Simulation summary

Calculations on Bi2Y2O7 (P2_1) with r2SCAN, at 0 K, by one route yield a Ps of 21.4 μC cm⁻².
Calculations on a dilute solid solution of silicon in Hf5BN4 (I4/m) with DFT (r2SCAN) yield a silicon heat of solution of 1.99 eV, a solution energy of Si at the solubility limit of 3.60 eV and a Si impurity relaxation volume Ω_rel of 13.7 Å^3.
Calculations on IrAsSe (P2_13) with hybrid DFT (HSE06) yield a calculated band-gap energy of 2.12 eV.
With hybrid DFT (HSE06), we obtain for tetragonal double perovskite WCaSr2O6 a net magnetization of 0.00 Bohr magnetons per atom.
With a hydrogen-like model (on r2SCAN's band mass), we obtain for interstitial Mn in 3C-SiC (F-43m) (remark: a hydrogen-like estimate) an EC − ED of 0.04 eV.
With the study of a defect (r2SCAN, against HSE06's band edges, with one trapped carrier's self-interaction removed), we obtain for Ca replacing Al (Ca_Al) in ordered In0.5Al0.5N (Pmc2_1) a defect formation energy E_f (EF at midgap, most favorable chemical potentials) of 2.69 eV.
Calculations on the (210) facet of PdNiGe (Pnma) (treated as non-magnetic) with DFT (r2SCAN) yield a work function of 4.90 eV.
Calculations on the (110) facet of Ga3Cu2Hf2 (I4/mmm) with DFT (r2SCAN) (remark: on (110), O next to Hf, H to Ga and Hf) yield a dissociation barrier of adsorbed H2O (r2SCAN) of 0.55 eV and a r2SCAN saddle-point energy for H2O dissociation of -0.52 eV.
Calculations on cubic zirconium vanadate (Pa-3) with r2SCAN+U yield a calculated band-gap energy of 3.01 eV. Experiment gives it an optical gap of 2.05 eV (ceramic, 298 K, UV-vis absorption).
With HSEsol, we obtain for barium metavanadate (C222) a calculated band-gap energy of 4.48 eV.
Calculations on ordered Mg0.5Hg0.25Cd0.25S (P-4m2) with r2SCAN+rVV10 yield a shear modulus of elasticity of 17 GPa and an E of 47 GPa.
With hybrid DFT (HSE06), we obtain for Bi16O25 (I-42m) a calculated band-gap energy (incl. SOC) of 0.59 eV, a density of 8.95 g cm⁻³ and a decomposition energy (negative if stable) of 61 meV/atom.